Calculated properties

* Ti$_{4}$AuAg (space group P4/mmm, no. 123), neutral Ti vacancy (V$_{\mathrm{Ti}}$) (next to 4 Au and 8 Ti), 24 atoms per supercell: DFT-PBEsol density of states N(E) averaged over approximately E$_{F}$ ± 0.4 eV 0.871 states/eV per atom
* RhAg2In (space group P4/mmm), neutral Ag vacancy, 32-atom cell: DFT-PBEsol density of states N(E) averaged over approximately E$_{F}$ ± 0.4 eV 0.300 states/eV per atom
* Zr$_{8}$C$_{5}$N$_{3}$ (space group R$\bar{3}$m, no. 166), B-on-C substitution (B$_{\mathrm{C}}$) (site 2 of 3), 1 out of 10: SOGGA density of states N(E) averaged over approximately E$_{F}$ ± 0.4 eV 0.241 states/eV per atom
* SrNi$_{4}$In$_{2}$ (space group I4/mcm, no. 140): DFT-PBEsol density of states N(E) averaged over approximately E$_{F}$ ± 0.4 eV 0.897 states/eV per atom